First-principles data

With DFT-r2SCAN, we obtain for tetragonal double perovskite Sr2GaSbO6 a static dielectric constant of 17.5. When Sr2GaSbO6 (tetragonal) is measured, the static permittivity is 12.7 (at 1 MHz).
Calculations on triclinic SnTe7S8O32 in P1 with DFT-HSE06 yield a calculated band gap with spin-orbit coupling of 3.72 eV, a density of 4.02 g/cm³ and an energy above competing phases of 118 meV/atom.